PET-OMat-S (machine-learned potential) predicts that TiNb3C2N2 (R3m) has an E_f of -0.92 eV per atom.
WC gives CuZn2O3 (C2) (remark: doubtful: it includes the strain energy of another functional's geometry) an E_f of -1.05 eV per atom.
TPSS predicts that Fe2CoPt (Cmmm) (remark: doubtful: it includes the strain energy of another functional's geometry) has an E_f of -0.04 eV per atom.
PBE+U predicts that CsVSe2O8 (P321) has an E_f of -1.62 eV per atom.
PBE predicts that ZrRuSi (P-62m) (remark: doubtful: it includes the strain energy of another functional's geometry) has an E_f of -0.94 eV per atom.
PBEsol gives Sc4YN5 (R-3m) an E_f of -1.99 eV per atom.
PBE+U predicts that K2Fe2ZnO4 (C2/c) has an E_f of -1.56 eV per atom.
PBEsol gives LaBiAl2O6 (P4/nbm) an E_f of -2.82 eV per atom.